Computed values

* amorphous In-Ga-Zn-O (In:Ga:Zn = 2:1:1), O atom (bonded to 2 In and 1 Ga at 1.85 to 2.24 Å), sample 6, generated by quenching, no defect introduced: r2SCAN with semicore states (remark: such values missed their lab check; a learned potential made the glass) oxygen-17 quadrupolar coupling C_Q 3.80 MHz
* HfZrO4 in Cmmm, Ta on Zr's site, in the growth that favours it most, with chemical potentials relative to the elements of -0.09 eV for Ta and -2.66 eV for Zr: r2SCAN with HSE06 band edges (remark: the host itself is unstable; the chemical potentials are unsure; not checked against measurements) energy of formation for net charge +1 with the electron chemical potential at the VBM -4.08 eV, energy of formation for net charge 0 with the electron chemical potential at the VBM 0.36 eV, formation energy for E_F in the middle of the band gap -1.43 eV
* gaseous Mo(CO)(PF3), name: carbonyl(trifluorophosphine)molybdenum: r2SCAN-D4//ωB97X-D3(BJ) (remark: the singlet is spin-contaminated, so the true gap may differ much; a ground state's spin is unsure) S–T gap E_singlet − E_triplet (without ZPVE) 0.09 eV
* magnesium oxide, Ti at the Mg position, [defect] = 1×10²⁰ cm⁻³, q = +2, ignoring scattering from mobile carriers: HSE06 (partly with r2SCAN force constants) + T-matrix and Boltzmann transport (remark: the same calculation in r2SCAN missed its lab check on dopants that give free carriers; the defect's scattering is probably a little low) thermal conductivity (lattice part, 200 K) 68.7 W/m·K, thermal conductivity (lattice part, 400 K) 33.6 W/m·K, thermal conductivity (lattice part, 600 K) 21.9 W/m·K
* Al3Sc in Pm-3m, randomly placed Sc vacancies, 5.8 per 100 lattice sites, or 23% of the Sc sites: PBEsol shortest Sc–Sc distance 3.96 Å, shortest Sc–Al distance 2.81 Å, shortest Al–Al distance 2.71 Å
* AlTiN₂ in I4₁/amd, No. 141, Co at the Al position, ordered alloy: RPBE on r2SCAN geometries (remark: not checked against measurements) solution energy of Co relative to bulk Co and bulk Al 2.18 eV
* free-standing HfO₂ slab (parent phase: tetragonal P42/nmc, orientation: (100), cation layers: 8), reference cell for hkl: 3.6 × 3.6 × 5.2 Å, adsorbate loading per face: 3 H₂O per 37 Å²: r2SCAN on r2SCAN+rVV10 geometries (remark: the same calculation in r2SCAN+rVV10 missed its lab check; it may have no barrier to the lower form; only metastable) surface energy per unit area (mean of both faces, relative to the crystal and free H2O at 0 K) -0.25 J/m²
* θ-copper dialuminide, S at the Cu position: PBEsol (remark: it may have changed its form; not checked against measurements) E_f(ε) − E_f(0) for biaxial strain ε = +2% in the (001) plane -79 meV
* electron-induced heterolytic cleavage BaH₂ → BaH⁺ + H⁻ in the gas phase: ωB97M-V//ωB97X-D3(BJ) (remark: not checked against measurements) thermochemical onset at 0 K 6.45 eV
* α-cristobalite SiO₂(101) surface with a single-silanol density of 4.9 nm⁻², reaction O-SiMe3* + N2O → O-SiMe2(OMe)* + N2 (oxidant's insertion; following O-H* + SiMe3(NMe2) → O-SiMe3* + HNMe2; the grafted Si is bonded to one O of the surface), in-plane supercell area 1.63 nm²: transition-state theory on rev-vdW-DF2//r2SCAN+rVV10 (remark: not checked against measurements) lg(r/s⁻¹) per free surface site, gas → TS, 1 Torr, 100 °C -28.3, lg(r/s⁻¹) per free surface site, gas → TS, 1 Torr, 200 °C -21.9, lg(r/s⁻¹) per free surface site, gas → TS, 1 Torr, 300 °C -17.7, lg(r/s⁻¹) per free surface site, gas → TS, 1 Torr, 400 °C -14.7, log10 of the rate constant in s⁻¹ from the adsorbed state at 100 °C -21.0, log10 of the rate constant in s⁻¹ from the adsorbed state at 200 °C -14.0
* amorphous InGaZnO₄ quenched at 270 K/ps, Ga atom (bonded to 4 O at 1.82 to 1.89 Å), sample 5, generated by quenching, no defect introduced: r²SCAN (remark: such values missed their lab check; a learned potential made the glass) ⁷¹Ga quadrupolar coupling constant C_Q -15.7 MHz, quadrupolar asymmetry parameter η_Q 0.75
* Pt₂La₃ in R3̄, No. 148, r2SCAN-relaxed structure: PBEsol + Boltzmann transport with a constant mean free path (remark: not checked against measurements) transverse ordinary magnetoresistance Δρ/ρ_0 (three-axis mean, B × mean free path = 100 T·nm) 7.0 %, transverse ordinary magnetoresistance Δρ/ρ_0 (three-axis mean, B × mean free path = 1000 T·nm) 140 %, orbital magnetoresistance with field parallel to current (average of three axes, B times mean free path = 100 T nm) 4.2 %, orbital magnetoresistance with field parallel to current (average of three axes, B times mean free path = 1000 T nm) 64 %
* [Sn(NH₃)(OH)(H₂O)₃]+ (solvent: water), roughly square pyramidal, singlet: ωB97M-V/SMD//B3LYP-D4 with no outer waters tin–ammonia Wiberg bond order 0.41, Wiberg bond index (WBI) between Sn and the hydroxo ligand 0.65, lowest Sn–OH2 Wiberg bond index 0.11, max Wiberg BO for Sn–aqua bonds 0.22
* clean m-ZrO₂(1̄11), surface O atom (bonded to 2 Zr, and to Zr of the adsorbate; 0.1 Å above the adsorbate-free surface's top heavy atom) beside reacted Zr(NMe2)4 (split into C6H18N3Zr (on O and Zr) and C2H6N (on Zr)), coverage 0.75 × 10¹⁴ cm⁻²: r2SCAN+rVV10 (remark: other products may be lower) shortest O–Zr bond length 2.08 Å, max. O-Zr bond distance 2.25 Å, length of the O-Zr bond to the adsorbed species 2.01 Å
* RhF4 adsorbed on Al/Rh-terminated RhAl(110): rev-vdW-DF2 (remark: this method missed its lab check) adsorbate binding energy (negative = attractive) -6.54 eV, formation energy w.r.t. Rh(s) + HF(g) + H₂(g) -1.51 eV
* HfO₂ on In₃GaZn₂O₈ (both amorphous), Hf atom (bonded to 8 O at 2.04 to 2.42 Å; 5.2 Å into the amorphous HfO2 from the interface) in a stack: HSE06 ΔSCF (remark: atoms' shifts narrowly missed their lab check; one small model of the interface; the frozen core made Hf's shifts 21% too large in test molecules) Hf 4f core-level shift with respect to the mean binding energy in the a-HfO₂ interior -0.38 eV